DFT results

Within r²SCAN, Gd$_{6}$MnSi$_{2}$S$_{14}$ in P3 is found to have a VB1–VB2 splitting in the spin channel of the VBM of 0.00 eV.